First-principles data

EuCuGe3 in I4mm by MACE-MPA-0 (machine-learned potential) (remark: without LO-TO splitting) => highest optical phonon frequency at Γ 198 cm⁻¹
ordered Mg<sub>0.75</sub>Zn<sub>0.25</sub>O in Pmm2, No. 25, +3% biaxial strain parallel to (001), zero out-of-plane strain by PET-OMat-S (machine-learned potential) => elastic strain energy 17.10 meV per atom, mean in-plane normal stress in the tension-positive convention 7.436 GPa
AuAlS<sub>2</sub> in C2/c, No. 15, biaxially strained by -0.75% in the (001) plane by PBEsol+D3 => calculated smallest valence-to-conduction band gap at the same k-point 0.988 eV
6H-SiC in P63mc, +2.4% biaxial strain in the (0001) plane, other dimensions held by DFT-r2SCAN => elastic strain energy 22.04 meV per atom, mean in-plane normal stress in the tension-positive convention 13.62 GPa
MnAg<sub>2</sub>SnTe<sub>4</sub> in I-42m, No. 121 by DFT-HSE06 (remark: doubtful) => calculated energy band gap 0.60 eV
In<sub>4</sub>GaBP<sub>6</sub> in C222, No. 21 by DFT-PBEsol => longitudinal wave velocity of the polycrystalline aggregate 5.322 km/s, shear sound speed (polycrystalline) 2.917 km/s, Θ<sub>D</sub> (elastic) 347.2 K
La<sub>2</sub>NiGe<sub>3</sub> in Pmm2, No. 25 by DFT-r2SCAN => enthalpy of formation -0.84 eV/atom
RuCd<sub>2</sub> in P4/mmm, No. 123 by rSCAN (remark: doubtful) => spin polarization P close to the Fermi level 34.13 %